DFT results

amorphous In-Zn oxide (In:Zn = 2:1), Zn atom (bonded to 4 O at 1.91 to 2.15 Å), defect-free, quenched sample 1 by r²SCAN with semicore states (remark: such values missed their lab check; a learned potential made the glass) => electric quadrupole interaction constant C_Q(⁶⁷Zn) 25.8 MHz
bare Cu(111), ordered monolayer of the amine C10H6F17N (R-NH2 → RNH2*, R = 1H,1H,2H,2H-perfluorodecyl), 3.04 molecules per nm², 1 per cell by optB88-vdW on rev-vdW-DF2 geometries (remark: not checked against measurements) => average reaction energy per adsorbate (uncoated surface and gas as reference, negative = favourable) -1.90 eV
Hf₂Hg [I4/mmm], r2SCAN lattice parameters and atomic positions by r²SCAN + SOC (remark: the lattice has imaginary phonons at 295 K in one or more functionals) => areal ballistic conductance for transport normal to the (001) plane 0.358 ×10¹⁵ S/m², areal ballistic conductance for transport normal to the (100) plane 0.538 ×10¹⁵ S/m², areal ballistic conductance for transport normal to the (110) plane 0.576 ×10¹⁵ S/m², areal ballistic conductance for transport normal to the (101) plane 0.526 ×10¹⁵ S/m², areal ballistic conductance for transport normal to the (111) plane 0.568 ×10¹⁵ S/m²
amorphous In-Ga-Zn oxide (In:Ga:Zn = 2:1:3), metal atom (of those within 4 Å) whose 1s level changes most at an O vacancy (charge +2) by r²SCAN ΔSCF (remark: not checked against measurements; a learned potential made the glass; without the cell's charged background, about 0.2 eV higher per unit of positive charge; some sites include a lasting rearrangement of the glass) => average Zn 2p chemical shift at 4 zinc sites from the mean zinc binding energy in the defect-free film 0.71 eV, Zn 2p XPS binding-energy shift from the element's average in the defect-free film (lowest of 4 sites occupied by Zn) 0.13 eV, XPS binding-energy shift of Zn 2p from the zinc average in the defect-free film (highest value among 4 sites where the probed atom is Zn) 1.15 eV
HfSiO₄ [I4₁/amd], P_Si–N_O pair, charge -2, Cs symmetry, local vibrational mode: the 3rd highest of 3, in a phonon gap by r2SCAN (remark: its lab check passed, but had no case like this) => harmonic vibrational frequency 780 cm⁻¹, harmonic frequency ω with nitrogen-15 substituted for the defect's nitrogen-14 atom 772 cm⁻¹, ¹⁸O-labelled mode wavenumber in the harmonic approximation (label replacing one ¹⁶O at 2.54 Å from the N of the defect) 761 cm⁻¹
TS geometry for migration of atomic hydrogen into Al(111), H coverage 2.0 atoms/nm², between the most stable surface site and the most stable subsurface site up to 2.15 Å deep by rev-vdW-DF2 => H height above the topmost atoms of the clean surface -1.24 Å, distance between H and the closest Al atom 1.87 Å, Bader charge on H -1.07 e
amorphous Ga2O3, O atom (bonded to 3 Ga; 3.63 Å from the defect) at an O vacancy holding one H (charge -1; as H on metal; the missing O was bonded to 3 Ga; nearest metals Ga at 1.8 Å, Ga at 1.9 Å, Ga at 2.4 Å, Ga at 3.3 Å and Ga at 3.6 Å) by HSE06 on r²SCAN geometries (remark: such values missed their lab check; a learned potential made the glass; metals trap two of the electrons, and in HSE06 such forms are almost never as stable as charge +1) => ¹⁷O quadrupole coupling constant (C_Q) 7.21 MHz
Ta₆Zn₇ [R-3m], r2SCAN lattice parameters and atomic positions by PBEsol => average Fermi velocity 3.33 ×10⁵ m/s
molecular H₂ trapped interstitially in an amorphous In/Ga/Zn oxide, In:Ga:Zn = 2:1:1 by DD-PBE0 (remark: a learned potential made the glass; not checked against measurements) => site-to-site standard deviation of the lowest barrier for splitting H₂ into one metal-bonded hydrogen and a hydroxyl group in a single hop (sites beside voids, charge 0) 0.18 eV, std. dev. among sites neighboring voids of the lowest single-hop Ea for H₂ migration (charge 0) 0.32 eV
interstitial H in a heterostructure of monoclinic HfO₂(010) between TiN(001) electrodes carrying 7.5 extra O per square nanometre, 2.1 Å from the outermost atomic plane of the electrode at interface 1, 9.4×10¹³ cm⁻² by HSE06 (remark: one site in one model; not checked against measurements) => defect formation energy at the electrode Fermi level, referenced to H₂ molecules -0.42 eV
gaseous SiMe(OEt), name: ethoxo(methyl)silicon by ωB97M-V without VV10//ωB97X-D3(BJ) (remark: not checked against measurements) => isotropic static electronic polarizability 11.5 Å^3
Y-doped antipolar orthorhombic Pbca Hf₀.₅Zr₀.₅O₂ with 6.25% Y on the cation sites and 1.56% charge-compensating O vacancies on the O sites, coherent with the (001) plane of the polar phase at -3% biaxial strain, in its own most stable orientation, one SQS supercell (Hf₁₅Zr₁₅Y₂O₆₃) by r2SCAN (remark: not checked against measurements) => smallest pseudocubic lattice constant 4.915 Å, intermediate pseudocubic lattice constant 5.120 Å, longest cell edge in the pseudocubic setting 5.312 Å
Si–F bond scission by OH⁻(aq) in the Si(SiH₃)₃–F cluster representing a halogen-etched Si surface, microsolvated by 6 extra waters, 1 mol/L etchant, associative route by r²SCAN-D4/SMD//B3LYP-D4 (remark: this method missed its lab check; the change with temperature is unreliable; rough, as its top isn't a saddle) => decadic logarithm of the Eyring–Polanyi rate per bond in s⁻¹ at 80 °C with etchant at 1 mol dm⁻³ 7.9
a-InZnO (In:Zn = 1:3), O atom (bonded to 4 Zn at 1.87 to 2.26 Å), pristine structure from quench run 3 by r2SCAN (remark: such values missed their lab check; a learned potential made the glass) => ¹⁷O quadrupole coupling constant (C_Q) 1.79 MHz, ηQ 0.54
In₂O₃ in the amorphous phase, O atom (bonded to 4 In; 3.61 Å from the defect) at an O vacancy (charge +2; the missing O was bonded to 4 In; nearest metals In at 2.2 Å, In at 2.3 Å, In at 2.3 Å, In at 2.7 Å and In at 3.6 Å) by LAK on r²SCAN geometries (remark: such values missed their lab check; a learned potential made the glass; includes a lasting rearrangement of the glass) => ¹⁷O quadrupole coupling constant (C_Q) 1.92 MHz
cyclo[C(CH₂CH₃)CH₂CH₂CHCH](ads) on Ir(211) by rev-vdW-DF2 => q_Bader(ads) -0.03 e, change in work function due to adsorption of one adsorbate per 1.09 nm² -0.99 eV, maximum harmonic vibrational wavenumber of the adsorbate 3066 cm⁻¹
single Cu atom on free-standing monolayer 1H-TaS₂ with a single Ta vacancy, at the saddle point for penetration through the sheet by rev-vdW-DF2 => sheet distortion energy (E_dist) 0.30 eV
SiH3(NMe2) adsorbed on bare Cu2O(111), coverage 0.81 per nm², reacted: split into SiC2H8N (on Cu and O) and H (on Cu), 1 Si-H bond opened by r²SCAN+rVV10 (remark: not checked against measurements; other products may be lower) => reactive chemisorption energy, gas-phase reference (negative = exothermic) -2.84 eV
amorphous SiO2 with 4.1 OH per nm², reaction O-H* + Ru(acac)3 → O-Ru(acac)2* + Hacac (Ru(acac)3 = tris(acetylacetonato)ruthenium) at a full inhibitor layer of acetic acid (bound by AcOH + OH* → C2H3O2* + H2O; 3.4 per nm²), 1.45 nm² cell by rev-vdW-DF2//r²SCAN+rVV10 (remark: not checked against measurements; one patch of a glass that a learned potential made; the slab has a lower form) => energy change of reaction from isolated reactants to adsorbed products 0.81 eV, ΔEr for non-interacting reactants going to non-interacting products 1.04 eV
Ru [P6₃/mmc], B on an interstitial site at the deformation-type I2 stacking fault on (0001) by PBEsol on r²SCAN geometries (remark: not checked against measurements) => ΔE_seg, most favourable site in the fault, negative values favouring segregation -1.560 eV
free-standing HfO₂ slab (parent phase: monoclinic P21/c, orientation: (100), cation layers: 6), 2 O removed per 27 Å² of each surface, with 2 F added in place of each by HSE06 on r²SCAN+rVV10 geometries (remark: not checked against measurements; the k-mesh can miss a band edge) => VBM depth below the mean vacuum level of the two faces 7.98 eV, Eea averaged over the two sides 2.37 eV, calculated band gap Eg (counting any surface states) 5.6 eV
Y-substituted m-phase Hf₀.₅Zr₀.₅O₂ (P21/c) with an Y cation fraction of 12.5% and a compensating O-vacancy fraction of 3.12%, fully relaxed, single Hf₁₄Zr₁₄Y₄O₆₂ SQS by r²SCAN+rVV10 => average low-frequency dielectric constant at constant strain 18.1, smallest principal value of εr^S (static) 15.6, middle principal static relative permittivity at fixed strain 18.6, highest principal component of the static clamped-strain permittivity 20.1
the gas-phase dissociative electron attachment e⁻ + WHF3 → WF3⁻ + H by ωB97M-V//ωB97X-D3(BJ) (remark: not checked against measurements) => reaction threshold energy from thermochemistry at 0 K 1.65 eV
amorphous 5:1:3 indium-gallium-zinc oxide, O atom (bonded to 1 In and 3 Zn; 2.54 Å from the defect) at interstitial H (charge -1; as H on metal; nearest metals Zn at 1.7 Å, In at 1.7 Å, Zn at 2.5 Å, In at 3.1 Å and In at 3.3 Å) by HSE06 on r²SCAN geometries (remark: such values missed their lab check; a learned potential made the glass; usually not the lowest form at this charge) => ¹⁷O quadrupole coupling constant (C_Q) 2.78 MHz
the reaction CCCCC* → CCCC* + C* on Al/Co-terminated CoAl(110) by harmonic transition-state theory on r²SCAN+rVV10//rev-vdW-DF2 (remark: the same calculation in rev-vdW-DF2 missed its lab check on barriers; the slab's lower magnetic state isn't used) => log10 of the rate constant of the forward reaction in s⁻¹ at 200 °C -1.5, log10 of the rate constant of the forward reaction in s⁻¹ at 300 °C 1.1, log10 of the rate constant of the forward reaction in s⁻¹ at 400 °C 2.9, log10(k_rev/s⁻¹) at 300 °C, per site at unit coverages -2.1
Ti(CH₃CH(CH₂)CH₃)F₃(ad) → TiF₃(ad) + CH₃CH(CH₂)CH₃(ad) on Al₃Ti(110) (Al-terminated) by harmonic transition-state theory on r²SCAN+rVV10//rev-vdW-DF2 (remark: the same calculation in rev-vdW-DF2 missed its lab check on barriers; the saddle has no imaginary mode on a rigid slab; the program warned about an electronic state) => log10 of the rate constant of the forward reaction in s⁻¹ at 200 °C 4.3, log10 of the rate constant of the forward reaction in s⁻¹ at 300 °C 5.9, log10 of the rate constant of the forward reaction in s⁻¹ at 400 °C 7.0
clean TiN(100) slab, Cl atom (bonded to Si, and to Ti of the surface; one of 4 alike) of intact adsorbed SiCl4, surface coverage 0.86 nm⁻² by RPBE ΔSCF on r²SCAN+rVV10 geometries (remark: not checked against measurements; at best metastable, as a reacted form is lower) => Cl 2p3/2 CLS vs. Si-bonded Cl in gas-phase SiCl₄ (WF of the adsorbate-free surface added) -4.44 eV
Al(CH₃)Cl* → AlCl* + CH₃* on Mo(111) by RPBE//rev-vdW-DF2 => forward barrier Ea,fwd, referenced to the adsorbed reactant 0.37 eV
amorphous Ga-Zn oxide (Ga:Zn = 1:2), Zn atom (bonded to 5 O at 1.94 to 2.15 Å), defect-free, quenched sample 2 by r²SCAN with semicore states (remark: such values missed their lab check; a learned potential made the glass) => electric quadrupole interaction constant C_Q(⁶⁷Zn) -16.7 MHz
amorphous 3:1:1 indium-gallium-zinc oxide, O atom (bonded to 1 Ga and 2 Zn at 1.79 to 1.94 Å) (the higher in coupling of 2 such), pristine structure from quench run 4 by r²SCAN with semicore states (remark: such values missed their lab check; a learned potential made the glass; the sign means little, as η is near 1) => ¹⁷O quadrupole coupling constant (C_Q) 4.88 MHz
InP [F-43m], Mg_In at the (110) APB, with an in-plane translation away from the ideal structure, q = -1 by PBEsol on r²SCAN geometries (remark: not checked against measurements; the reference site may not be converged) => segregation energy at the site closest to the fault plane (negative = bound) 0.415 eV, ΔE_seg (most favorable site near the fault, negative = segregation favored) -0.067 eV
Al₀.₆₇Sc₀.₃₃N (wurtzite), Mg content 4.17% and Ti content 4.17% of cation sites, zero pressure, one Al₂₈Sc₁₆Ti₂Mg₂N₄₈ SQS, single-domain state by LDA (remark: not checked against measurements) => stiffness matrix element C11 299 GPa, stiffness matrix element C12 160 GPa, stiffness matrix element C13 143 GPa, stiffness matrix element C33 160 GPa, stiffness matrix element C44 102 GPa